Simulation summary

Within r²SCAN+rVV10, monoclinic (P21/c) HfO2 with Ba on 3.12% of the cation sites and compensating vacancies on 1.56% of the O sites (clamped to the polar phase's (001) plane at +2% biaxial strain, in its own lowest orientation, one quasi-random Hf31BaO63 cell) is found to have an effective coordination number (ECN) of Ba of 5.7, an average bond distance of Ba to its bonded neighbors of 2.526 Å, an effective coordination number (ECN) of Hf of 6.6, an average bond distance of Hf to its bonded neighbors of 2.121 Å, an effective coordination number (ECN) of O of 3.3 and an average bond distance of O to its bonded neighbors of 2.124 Å.
An N atom (bonded to 2 H and C, and to Ru of the surface; donating an H bond to O) of intact adsorbed aniline on O-precovered Ru(0001) (0.25 ML, hcp sites, 2×2) (adsorbed at an areal density of 0.99/nm²) was studied in r²SCAN ΔSCF on r²SCAN+rVV10 geometries (remark: not checked against measurements), where its core-level N 1s binding-energy shift (relative to N bonded to 2 H and C in gaseous aniline, after adding the adsorbate-free surface's work function) equals -0.13 eV, its initial-state part of the N 1s shift (relative to N bonded to 2 H and C in gaseous aniline, after adding the adsorbate-free surface's work function) equals 2.43 eV and its final-state (screening) part of the N 1s shift (relative to N bonded to 2 H and C in gaseous aniline, after adding the adsorbate-free surface's work function) equals -2.56 eV.
Within HSE06-D3(BJ)//r²SCAN+rVV10 with a ωB97M-V cluster correction, the etch step (*Si)(*SiH)SiCl2 + HCl(g) → (*Si)SiCl3 + *SiH2 (HCl breaking the Si-Si chain bond; once the site has reacted with 1 HCl) on Si(110) with a monolayer of H (one on each outermost Si atom) (simulation cell of 1.25 nm²) (remark: not checked against measurements) is found to have an adsorption energy E_ads before reaction (negative = exothermic) of -0.18 eV and a ΔE_rxn from isolated reactants to product of 0.41 eV.
Al(111)-supported W3 cluster (lowest-energy geometry found, no chemical reaction with the support) was studied in PBEsol (remark: the same calculation in r2SCAN+rVV10 missed its lab check; includes a reaction with the surface), where its energy to remove one atom from the cluster as an isolated adatom equals 2.62 eV.